Ti<sub>2</sub>Nb<sub>2</sub>RuAl<sub>7</sub> (Imm2) was studied in DFT (PBEsol), where its V/N equals 15.4 Å3/atom.

Within DFT (PBEsol), MgWSe<sub>4</sub> (P2/c) is found to have a DOS within ~0.4 eV of E<sub>F</sub> of 0.308 states/eV per atom.